Simulation summary

[HSE06] LiPb3InSe5 (lithium lead indium selenide) (space group #8): calculated Eg = 0.70 eV
[GW (G0W0@r2SCAN)] CaLaN2H (space group #160): calculated Eg = 2.74 eV